DFT results

Task: estimate the r²SCAN+rVV10 result for Sr₃Th₂PuAs₆ (strontium thorium plutonium arsenide) in C2/m, monoclinic.
Answer: magnetic moment 0.00 μB/atom

Task: estimate the r²SCAN+U result for Na4PuO4(OH)3·2H2O in P-1.
Answer: magnetic moment 0.05 μB/atom

Task: estimate the r²SCAN result for Gd5Sn4 in Pnma.
Answer: magnetic moment 4.22 μB/atom

Task: estimate the r²SCAN result for ZnCuAs₂O₇ in P2₁/c, monoclinic.
Answer: magnetic moment 0.00 μB/atom

Q: What does r²SCAN give for GdPa₂O₆ (gadolinium protactinium oxide) in Immm, orthorhombic?
A: The magnetic moment is 0.67 μB/atom.

Q: What does r²SCAN+U+rVV10 give for Mg3CrI8 in C2/m?
A: The magnetic moment is 0.33 μB/atom.

Task: estimate the r²SCAN result for KAm2NbO6 in C2/m.
Answer: magnetic moment 0.00 μB/atom

Task: estimate the r²SCAN result for Na₆IrO₆ (sodium iridium oxide) in R3̄, rhombohedral.
Answer: magnetic moment 0.00 μB/atom

Q: What does r²SCAN give for FeBiIO₆ in P3̄1c, trigonal?
A: The magnetic moment is 0.00 μB/atom.

Task: estimate the r²SCAN+U+rVV10 result for MgTiI₄ (magnesium titanium iodide) in P2/m, monoclinic.
Answer: magnetic moment 0.00 μB/atom

Task: estimate the r²SCAN+rVV10 result for RbNaVTe₃ (rubidium sodium vanadium telluride) in Cmcm, orthorhombic.
Answer: magnetic moment 0.00 μB/atom

Task: estimate the r²SCAN result for the Ti-Pd-Au-Al compound Ti₂PdAuAl₂ in P6̄m2, hexagonal.
Answer: magnetic moment 0.31 μB/atom

Q: What does r²SCAN give for CaEu₂IrO₆ (calcium europium iridium oxide) in P2₁/c, monoclinic?
A: The magnetic moment is 1.10 μB/atom.

Task: estimate the r²SCAN result for Ni₉ZnAs₂ (nickel zinc arsenide) in I4/mmm, tetragonal.
Answer: magnetic moment 0.00 μB/atom

Task: estimate the r²SCAN+U result for ScVF₇ (scandium vanadium fluoride) in Cmcm, orthorhombic.
Answer: magnetic moment 0.00 μB/atom

Q: What does r²SCAN+rVV10 give for C₁₈H₂₈MnN₆O₂S₂ in P1̄, triclinic?
A: The magnetic moment is 0.09 μB/atom.

Task: estimate the r²SCAN result for the Fe-Ru-Ir compound FeRuIr₂ in I4/mmm, tetragonal.
Answer: magnetic moment 0.00 μB/atom

Q: What does r²SCAN+rVV10 give for Rb3Ce3InSe8 in R-3m?
A: The magnetic moment is 0.13 μB/atom.

Task: estimate the r²SCAN result for Am₅Ta₂O₁₂ (americium tantalum oxide) in C2/m, monoclinic.
Answer: magnetic moment 1.63 μB/atom

Task: estimate the r²SCAN result for La10NiSi5 in Fmm2.
Answer: magnetic moment 0.00 μB/atom

Task: estimate the r²SCAN result for the Ce-Mg-Cu compound Ce₂MgCu₂ in P4/mbm, tetragonal.
Answer: magnetic moment 0.00 μB/atom

Q: What does r²SCAN give for K₂CoPt₂S₄ (potassium cobalt platinum sulfide) in C2/m, monoclinic?
A: The magnetic moment is 0.00 μB/atom.

Task: estimate the r²SCAN result for YUC2 in R-3m.
Answer: magnetic moment 0.00 μB/atom

Task: estimate the r²SCAN result for U3Ga5 in Cmcm.
Answer: magnetic moment 0.00 μB/atom

Q: What does r²SCAN+rVV10 give for SrEuAg₂Sb₂ (strontium europium silver antimonide) in P3̄m1, trigonal?
A: The magnetic moment is 0.00 μB/atom.

Q: What does r²SCAN+U give for Rb₂SrNp₂O₇ (rubidium strontium neptunium oxide) in I4/mmm, tetragonal?
A: The magnetic moment is 0.00 μB/atom.

Task: estimate the r²SCAN result for the Ti-Ta-Nb compound Ti₂Ta₅Nb in I4/mmm, tetragonal.
Answer: magnetic moment 0.00 μB/atom

Q: What does r²SCAN give for the Sc-Hf-Ir-Zn compound ScHf₂Ir₄Zn in R3̄m, rhombohedral?
A: The magnetic moment is 0.11 μB/atom.

Q: What does r²SCAN give for Sc₂FeAlC (scandium iron aluminum carbide) in P4/mmm, tetragonal?
A: The magnetic moment is 0.00 μB/atom.

Task: estimate the r²SCAN+U result for ZnNiTiO(PO4)2 in Pnma.
Answer: magnetic moment 0.14 μB/atom

Task: estimate the r²SCAN+rVV10 result for VS2 in C2/m.
Answer: magnetic moment 0.33 μB/atom

Q: What does r²SCAN+rVV10 give for Cs3Ac2NpTe6 in C2/m?
A: The magnetic moment is 0.33 μB/atom.